Computed values

Task: estimate the TASK result for Ag3Al2GaO6 in C2/m, monoclinic (remark: doubtful).
Answer: mh* (harmonic average over directions) 0.948 m₀

Task: estimate the vdW-DF result for aluminum sulfide (Al2S3) in C2/m, monoclinic ((001) biaxial strain, ε = -3%).
Answer: calculated lowest direct band-gap energy E_dir 2.432 eV
In experiments on unstrained Al2S3 (P61), the band gap is 4.1 eV.